DFT results

## NbBiTe5 in Pm
PBEsol results
remark: doubtful
hole mass (harmonic mean over directions): 0.421 m_e

## SnSi3C4 in Cm
PW91 results
hole mass (harmonic mean over directions): 0.671 m_e

## strontium hafnate in R3m, with the lattice vectors of SrTiO3
LAK results
remark: doubtful
hole mass (harmonic mean over directions): 1.161 m_e

## ScLiAs2O7 in C2, +2.4% uniaxial deformation along [100]
GLLB-SC results
remark: doubtful
hole mass (harmonic mean over directions): 4.436 m_e

## α-aluminum orthophosphate, (0001) biaxial strain, ε = -1%
LDA results
remark: doubtful
hole mass (harmonic mean over directions): 3.805 m_e

## W4S5Se3 in Pm
GFN1-xTB (tight binding) results
remark: doubtful
hole mass (harmonic mean over directions): 1.123 m_e

## Sr2HfSnO6 in I4/m
PBEsol results
remark: doubtful
hole mass (harmonic mean over directions): 2.012 m_e

## CsCl-type cesium auride
GLLB-SC results
hole mass (harmonic mean over directions): 0.327 m_e